DD-PBE0 on HSE06 geometries run on wurtzite aluminum nitride, aluminum-site nickel (Ni_Al), charge -1, spin 1, about Cs symmetry, nucleus: Al with 4 N at 1.86 to 1.90 Å, 3.04 Å from the atom with the most spin finished: ²⁷Al C_Q = -2.42 MHz, net unpaired spin inside the atomic Voronoi polyhedron = 0.002 electrons